DFT results

Within HSE06 hybrid DFT, the (110) surface of AuAgSb (F-43m) (18.2 Å film) is found to have a work function of 4.9 eV.
an InZn2La2(100) slab (P4/mbm, #127) (7.2 Å thick film) was studied in HSE06 hybrid DFT, where its work function equals 2.6 eV.
Within HSEsol+SOC, a ZrY2P3(100) slab (I4/mmm, #139) (9.7 Å thick film) is found to have a work function of 3.7 eV.
a ZnMn2C(10-10) slab (P6_3/mmc, #194) (9.7 Å thick film) was studied in r2SCAN meta-GGA, where its work function equals 3.8 eV.
Within HSE06 hybrid DFT, a (0001) thin film of CoRu4 (~11 Å thick ({111} of the parent cubic lattice), outermost Ru replaced by Cu) (remark: doubtful) is found to have a work function of 4.3 eV.
an AlAu2(110) slab (Fm-3m, #225) (17.0 Å thick film) was studied in DFT-LDA, where its work function equals 4.9 eV.
a RuMo2Ti2(110) slab (I4/mmm, #139) (8.7 Å thick film) was studied in HSE06 hybrid DFT, where its work function equals 4.5 eV.
an Al3Ni2Nb(110) slab (P4/mmm, #123) (6.0 Å thick film) was studied in WC, where its work function equals 4.4 eV.
The (110) surface of MnP-type ZrTe (Pnma) (6.7 Å film) was studied in r2SCAN+D3(BJ)-ATM+SOC (remark: doubtful: the cells may differ in a second way, such as a distortion that only some of them made, so their differences needn't come from the stated change), where its work function equals 3.7 eV.
a Co3Si(101) slab (I4/mcm, #140) (6.0 Å thick film) was studied in HSEsol (remark: doubtful), where its work function equals 4.6 eV.
Within rev-vdW-DF2, a (100) film of Y4ScSb5 (about 14 Å thick ({310} on the underlying cubic axes)) is found to have a work function of 4.3 eV.
Within DFT (PBEsol), the (101) surface of Ti5In4Al (P4/mmm) (11.6 Å film) is found to have a work function of 3.7 eV.
Within r2SCAN meta-GGA, a ThCr2Si2-type Rh2SrAs2(101) slab (19.1 Å thick film) is found to have a work function of 4.3 eV.
The (100) surface of PdIn (C2/m) (17.7 Å film) was studied in r2SCAN meta-GGA, where its work function equals 4.2 eV.
an Al4RhYGe2(11-20) slab (R-3m, #166) (8.2 Å thick film) was studied in HSEsol, where its work function equals 4.0 eV.
Within BEEF-vdW, a Sc5As4Se(110) slab (I4/m, #87) (12.1 Å thick film) is found to have a work function of 4.0 eV.